According to PBEsol, V3C (space group Pmmn) (remark: without LO-TO splitting) has a highest phonon wavenumber at q = 0 (without LO–TO splitting) of 794 1/cm.